First-principles data

At the DFT (PBEsol) level, PtCuIn in F-43m shows a N(E) within ~0.2 eV of E_F of 0.401 states/eV per atom, a Fermi velocity averaged over the Fermi surface of 9.574 10⁵ m/s, an isotropic shear modulus μ (Hill approximation) of 14.17 GPa, a Hill Young's modulus E_H of 41.06 GPa, an elastic stiffness coefficient c11 of 150.2 GPa and an elastic stiffness coefficient c12 of 126.6 GPa.